Within scalar-relativistic r2SCAN, the Cu–Hf pair (neutral atoms, isolated) (lowest-energy electronic solution found, vs. two non-interacting atoms) (remark: not checked against measurements; lacks spin-orbit coupling, which matters here) is found to have an interatomic potential at 1 Å of 140.6 eV, an interatomic potential at 1.1 Å of 85.52 eV, an interatomic potential at 1.2 Å of 52.14 eV, an interatomic potential at 1.3 Å of 31.77 eV, an interatomic potential at 1.4 Å of 19.34 eV and an interatomic potential at 1.5 Å of 11.58 eV.
Within HSE06 on r2SCAN geometries, an O atom (of a hydroxyl; neighbours In at 2.12 Å (which has 6 O), Zn at 2.13 Å (5 O), In at 2.31 Å (6 O); H at 0.973 Å; 0.97 Å from the defect) at interstitial H (charge -1; as a hydroxyl; nearest metals In at 2.5 Å, Zn at 2.6 Å, In at 2.7 Å, In at 2.7 Å and In at 3.0 Å) in amorphous InGaZnO_x (In/Ga/Zn molar ratio 4/1/1) (remark: such values missed their lab check; a learned potential made the glass; it may ionize in a larger cell; metals trap two of the electrons, and in HSE06 such forms are almost never as stable as charge +1) is found to have a ¹⁷O C_Q of -5.79 MHz and an electric-field-gradient (EFG) asymmetry η of 0.34.
Within r2SCAN+rVV10, the reaction O-H* + Ir(acac)3 → O-Ir(acac)2* + Hacac (first ligand exchange) on hydroxylated monoclinic HfO2(-111), with 2.3 terminal OH and 2.3 bridging OH per nm² (1.31 nm² cell) (remark: a structure isn't fully relaxed; crowded by its periodic images) is found to have a ZPE(TS) − ZPE(separated reactants) of -0.02 eV.
the +2 charge state of the peroxide created when holes self-trap in an amorphous InGaZnO4 model cooled at 270 K/ps was studied in HSE06 (relaxed in HSE06) (remark: a learned potential made the glass; not checked against measurements, and a related check on crystals missed; the sites that gave a value needn't be typical), where its SD of ε(+2/+1) over sites at the valence band top equals 0.09 eV and its site-to-site spread (1σ) in the +2/+1 transition level above Ev for sites at the top of the valence band equals 0.15 eV.
NO adsorbed on bare Ti(0001) (coverage 0.84 per nm², reacted: split into N (on Ti) and O (on Ti), 1 N-O bond opened) was studied in RPBE (remark: the same calculation in r2SCAN+rVV10 missed its lab check; the slab's magnetism is unchecked; other products may be lower), where its reactive adsorption energy E_ads vs. gas-phase adsorbate (more negative = stronger binding) equals -9.00 eV.
Ge incorporated on the Ti sublattice in anatase titanium dioxide [I41/amd, No. 141] (charge state +1, total spin 1/2, point group approx. Cs) was studied in r2SCAN on HSE06 geometries, where its total net spin on germanium atoms equals -0.01 electrons, its total net spin on oxygen atoms equals 1.06 electrons and its total net spin on titanium atoms equals -0.05 electrons.
Ag5Sr [P6/mmm, No. 191] ((10-10)-oriented single crystal, current direction [0001], completely diffuse boundary scattering at the surfaces) was studied in r2SCAN + a Boltzmann size-effect model (remark: not checked against measurements; its bulk resistivity comes from a calculation that missed its lab check), where its resistivity at 295 K for a film thickness of 5 nm equals 10.1 μΩ-cm, its resistivity at 295 K for a film thickness of 10 nm equals 7.52 μΩ-cm and its resistivity at 295 K for a film thickness of 20 nm equals 6.08 μΩ-cm.
Within rev-vdW-DF2//r2SCAN+rVV10, the reaction HfCl4 → HfCl3* + Cl* on bare (111) face of copper (surface cell area 0.88 nm²) (remark: r2SCAN+rVV10 missed its lab check on barriers) is found to have a transition-state energy relative to the adsorbed state of 0.08 eV and a TS energy relative to separated reactants of -0.64 eV.
Within PBEsol on rescaled r2SCAN geometries, WSi2 (tungsten disilicide) [I4/mmm, No. 139] is found to have an enthalpy of formation of -0.5 eV atom⁻¹. As measured, it has a formation enthalpy of -91.8 kJ/mol.
cerium-doped Hf0.5Zr0.5O2, monoclinic P21/c polymorph, 6.25% cation-site doping (in-plane lattice fixed to the polar phase's (111) plane at +2% biaxial strain, most stable orientation of this phase, one Hf15Zr15Ce2O64 special quasirandom structure) was studied in LDA (remark: not checked against measurements), where its energy above the polar Pca2_1 film equals -7.6 meV per formula unit.
Within optB88-vdW//rev-vdW-DF2, the CH3CH(CH3)OH/Ru(0001) adsorption system (remark: the same calculation in rev-vdW-DF2 missed its lab check on binding energies) is found to have a Gibbs free energy change on adsorption (harmonic) at 200 °C and 10 Pa of 0.26 eV, a Gibbs free energy change on adsorption (harmonic) at 300 °C and 10 Pa of 0.50 eV and a Gibbs free energy change on adsorption (harmonic) at 400 °C and 10 Pa of 0.75 eV.
Within ωB97M-V//ωB97X-D3(BJ), the gas-phase ion-pair formation e⁻ + CNMe → NMe⁺ (rearranged) + C⁻ + e⁻ (parent molecule: methyl isocyanide) (remark: not checked against measurements) is found to have a thermodynamic threshold energy at 0 K of 15.03 eV.
Within RPBE//rev-vdW-DF2, an adlayer of Cp on Si-terminated NbSi2(10-12) (supercell area of 1.53 nm²) (remark: not checked against measurements) is found to have an adlayer formation energy per adsorbate at 4.6/nm², with gaseous CH4 and H2 as reference states of 7.28 eV.
Within r2SCAN+rVV10, a Ti interstitial in As2Se3 (arsenic triselenide) [C2/m, No. 12] (remark: this charge state isn't settled) is found to have a Bader charge of the Ti atom in charge state -2 of 1.54 e.
a shorted capacitor of wurtzite Al0.67Sc0.33N (0001) between Zr-ended ZrN(111) electrodes (8 cation planes thick, ordered alloy with zigzag chains of the rarer cation, rock-salt ZrN strained to fit the film, abrupt single-domain model) was studied in PBEsol on r2SCAN+rVV10 geometries (remark: the same calculation in r2SCAN+rVV10 missed its lab check; a band edge may be pinned at the Fermi level; includes any change in the interface's bonding), where its change in electron barrier height on polarisation reversal (pointing away from the electrode minus towards it) equals 0.40 eV.
Within r2SCAN-D4//ωB97X-D3(BJ), gaseous MoBr2(CO)3⁺ (doublet, cation of: dibromotricarbonylmolybdenum) is found to have a relative electronic energy of the quartet state (doublet = 0) of 0.40 eV.
Within HSE06 on r2SCAN geometries, an In atom (neighbours O at 2.03, 2.09, 2.13 and 2.19 Å; nearest metal In at 3.05 Å; 2.3 Å from the defect) at an O vacancy (charge +1; the missing O was bonded to 2 In and 2 Zn; nearest metals Zn at 2.0 Å, In at 2.1 Å, In at 2.3 Å, Zn at 2.4 Å and In at 3.2 Å) in amorphous InGaZnO_x (In/Ga/Zn molar ratio 1/1/2) (remark: a learned potential made the glass; this form is never the stable one in HSE06) is found to have a s-like net spin within the atom's PAW radius of 0.017 electrons, a spin-up minus spin-down p occupancy of the atom's PAW sphere of 0.008 electrons and a nd↑ − nd↓ in the atom's PAW sphere of 0.004 electrons.
Within r2SCAN+rVV10, the etch step *NbOF2 + *F → NbOF3(g) (the Nb is an adatom, and takes F from the terrace) on Nb(110) with 3.3 F per nm² on its terrace (1.23 nm² cell) (remark: its electronic state is in doubt) is found to have a transition-state Bader charge of the reacting F atom of -0.77 e.
Within DD-r2SCAN, Cl incorporated on the C sublattice paired with a C monovacancy in 4H-silicon carbide [P63mc, No. 186] (global-minimum configuration found for each charge state) (remark: not checked against measurements) is found to have a minimum principal component of the elastic dipole tensor, charge state +3, Fermi level at the valence band maximum (positive for expansion) of 4.3 eV, a middle eigenvalue of the elastic dipole tensor, charge state +3, EF at the valence band maximum (positive for lattice expansion) of 12.1 eV and a P_max(q = +3, EF = E_VBM), largest eigenvalue of the elastic dipole tensor (positive = expansion) of 23.4 eV.
the surface reaction Mo(NH3)F5(ads) → Mo(NH2)F5(ads) + H(ads) on the Mo/N-terminated (001) plane of β-Mo2N was studied in r2SCAN+rVV10//rev-vdW-DF2 (remark: this method puts whole depositions too far uphill; may include the slab's own magnetism), where its reaction energy at infinite separation of the adsorbed species equals -0.23 eV.
Sn on Mo's site in free-standing monolayer 2H-MoS2 was studied in r2SCAN+rVV10 (remark: such values missed their lab check), where its (0/+1) defect level above the top of the valence band equals 0.16 eV, its (0/+1) defect level below the bottom of the conduction band equals 1.60 eV, its ε(+1/0) − E_vac equals -6.00 eV, its (-1/0) defect level above the top of the valence band equals 1.02 eV, its (-1/0) defect level below the bottom of the conduction band equals 0.75 eV and its ε(0/-1) − E_vac equals -5.14 eV.
MoOF4 adsorbed on amorphous Ta2O5 with 4.7 OH per 100 Å² of surface (surface cell area 1.27 nm²) was studied in HSE06-D3(BJ)//r2SCAN+rVV10 (remark: not checked against measurements; includes a surface proton's move; one patch of a glass that a learned potential made; the slab has a lower form), where its adsorption energy for molecular (undissociated) adsorption, negative if favourable equals -1.81 eV.
Within harmonic transition-state theory on rev-vdW-DF2, the conversion of adsorbed Ti(NH2)Br3 to adsorbed Ti(HBr)(NH)Br2 on the N/Ti-terminated TiN(100) surface (remark: this method missed its lab check on barriers) is found to have a log10 k_fwd (s⁻¹) at 200 °C of -14.1, a log10 k_fwd (s⁻¹) at 300 °C of -9.0, a log10 k_fwd (s⁻¹) at 400 °C of -5.4 and a decadic logarithm of the backward rate coefficient in s⁻¹ at 300 °C of 9.3.
the second intermediate in the aqueous cleavage of the Si-N bond of Si(NH2)2-NH in the ring Si(NH2)2NH(SiH2NH)2 (a cluster model of silicon nitride) by F⁻ (3 further explicit waters, etchant at 1 mol/L, associative path; at this point: adduct) was studied in ωB97M-V/SMD//B3LYP-D4, where its Wiberg bond order between the central Si and the leaving N equals 0.71, its partial charge on the central Si from IAO population analysis equals 1.75 e, its leaving N atom charge (IAO) equals -1.19 e and its Wiberg bond index (WBI) for the new Si-F bond equals 0.47.
Zn incorporated on the Si sublattice in Si2N2O (disilicon dinitride oxide) [Cmc21, No. 36] (global-minimum configuration found for each charge state) was studied in HSE06 (remark: the supercell may bias an open shell's anisotropy; not checked against measurements), where its ΔE_form at ε_vol = -1.5% (hydrostatic), q = -1, EF at VBM equals 148 meV, its ΔE_form at ε_vol = +1.5% (hydrostatic), q = -1, EF at VBM equals -160 meV, its formation energy at -2% (001) biaxial strain relative to the unstrained crystal, charge state -1, Fermi level at the valence band maximum equals 286 meV, its formation energy at +2% (001) biaxial strain relative to the unstrained crystal, charge state -1, Fermi level at the valence band maximum equals -405 meV, its formation energy change ΔE_form at the VBM for defect charge -1 (uniaxial stress ∥ [100], -1% strain) equals 95 meV and its formation energy change ΔE_form at the VBM for defect charge -1 (uniaxial stress ∥ [100], +1% strain) equals -111 meV.
Within LDA on r2SCAN+rVV10 geometries, titanium substituting for gallium at the 180-degree domain wall on (10-10) in wurtzite GaN (IDB* (zigzag) domain wall, total defect charge q = +1, one per 99 Å² of wall area) (remark: not checked against measurements; uncorrected for its images' field, which can attract the wall) is found to have an Eb to the domain wall (positive if attractive) of 0.141 eV and a magnitude of the defect energy difference between the two domains of 0.000 eV.
Within r2SCAN-D4//ωB97X-D3(BJ), the gas-phase DEA reaction ReO2Br + e⁻ → ReOBr + O⁻ (remark: not checked against measurements) is found to have a thermodynamic threshold energy at 0 K of 5.54 eV.
polar orthorhombic (Pca21) HfO2 with Al on 3.12% of the cation sites and Nb on 3.12% of the cation sites (stress-free, one quasi-random Hf30AlNbO64 cell, uniform polarization reversal through the tetragonal structure) was studied in PBEsol (remark: not checked against measurements; the tetragonal structure is distorted), where its polarization switching barrier equals 64.1 meV per formula unit, its energy of the switched state relative to the initial state, with the dopant sites unchanged equals -0.6 meV per formula unit and its ½ΔP on switching, c-axis component equals 52.4 μC cm⁻².
the gas-phase ion-pair formation e⁻ + AuMe → Au⁻ + CH3⁺ + e⁻ was studied in PBE0-D3(BJ)//ωB97X-D3(BJ) (remark: not checked against measurements), where its thermodynamic threshold energy at 0 K equals 10.51 eV.
Within r2SCAN ΔSCF on HSE06 geometries, a Hf atom (bonded to 5 O at 1.96 to 2.12 Å; 2.9 Å from the defect's centre; 2.2 Å into the amorphous HfO2 from the interface) at an O vacancy with added H (charge +3; 0.2 Å into the amorphous InGaZnO4 from the interface) in a stack of amorphous HfO2 on amorphous InGaZnO4 (remark: atoms' shifts narrowly missed their lab check; one small model of the interface; includes a wider rearrangement of the stack; atoms move off their sites; the passivant doesn't stay bonded at the defect; the frozen core made Hf's shifts 21% too large in test molecules) is found to have a Hf 4f BE shift vs. the same atom without the defect of 0.17 eV.
Within r2SCAN ΔSCF on r2SCAN+rVV10 geometries, a surface Ni atom (bonded to 4 Si, and to C and Al of the adsorbate; 0.3 Å above the adsorbate-free surface's top heavy atom) beside intact adsorbed AlMe2Cl on bare NiSi(010), in the setting Pnma, whose b is the shortest axis (coverage 0.89 per nm²) (remark: its lab check passed, but had no case like this; the thin slab distorts; the surface is metastable, as it has a lower form; its calibration, in a metal, may not carry over; at best metastable, as a reacted form is lower) is found to have a Ni 2p3/2 BE (vs. EF, one-point calibration to experiment) of 853.13 eV.
Within scalar-relativistic MP2, the Cd–Xe pair (neutral atoms, isolated) (lowest-energy electronic solution found, vs. two non-interacting atoms) (remark: not checked against measurements) is found to have an interatomic potential at 0.9 Å of 473.5 eV, an interatomic potential at 1 Å of 301.0 eV, an interatomic potential at 1.1 Å of 193.2 eV, an interatomic potential at 1.2 Å of 126.2 eV, an interatomic potential at 1.3 Å of 84.19 eV and an interatomic potential at 1.4 Å of 57.24 eV.